DFT results

crystal  space group  system  method  result
Zn4SeS3  P-43m, no. 215  -  HSE06@PBE  theoretical E_g 2.96 eV
beta-Mn2V2O7  C2/m  +3% uniaxial strain along [100]  DFT-PBE  total magnetic moment per atom 0.91 μ_B/atom